Computed values

We ran GW (G0W0@PBE) on lithium fluoride (Fm-3m) (uniaxially strained by +1% along [001]) and found that its calculated minimum direct band gap is 13.23 eV. As measured, unstrained LiF (Fm-3m) has a band gap of 13.7 eV (single crystal, direct).